crystal & symmetry & case & method & result \\
\hline
Fe$_3$Rh$_4$In & Im$\bar{3}$m & - & DFT-r2SCAN & V/N 14 Å³/atom \\
Ba$_2$SiTe$_4$ & P2$_1$/m & - & DFT-HSE06 & computed bandgap 1.9 eV \\
BiCrBPTe$_6$ & P2$_1$ & - & r²SCAN+rVV10 & volumetric mass density 6.35 g/cm3; ΔE vs. competing phases 143 meV/atom; atomization energy per atom 3.25 eV per atom; electronic density of states at the Fermi level N(E$_F$) 0.11 per eV per atom \\
Sr$_5$CoP$_4$ & Cmc2$_1$ & - & DFT-r2SCAN & magnetization M 0.0 μB/atom \\
LiYVO$_4$ & Pbcm & - & r²SCAN+U & magnetization M 0.0 μB/atom \\
Mn$_2$VS$_4$ & P$\bar{1}$ & - & r²SCAN+rVV10 & formation energy -1.1 eV per atom \\
Y$_3$Si & Cmcm & - & DFT-r2SCAN & V/N 28 Å³/atom \\
PtAuZnGa3 & P4/nmm & (101) surface & DFT-r2SCAN & work function φ 4.4 eV \\
TlCd$_5$O(OH)$_6$F$_5$ & P1 & - & G0W0@HSE06 & smallest direct quasiparticle gap from G0W0 on top of HSE06 4.27 eV; E$_g$^dir − E$_g$ (HSE06+G0W0) 0.21 eV \\
Ir2Sb3O4 & P21/c & no spin & r²SCAN+rVV10 & volumetric mass density 10.17 g/cm3; atomization energy per atom 4.76 eV per atom; electronic density of states at the Fermi level N(E$_F$) 0.128 per eV per atom \\
rock-salt CaTe & Fm$\bar{3}$m & - & diffusion Monte Carlo on cohesion (with LDA's fixed nodes, against r²SCAN+rVV10) & change in cohesive energy on going from DFT to diffusion QMC -0.24 eV per atom \\
Mg3MnNi3Rh & R-3m & - & DFT-r2SCAN & formation energy -0.2 eV per atom \\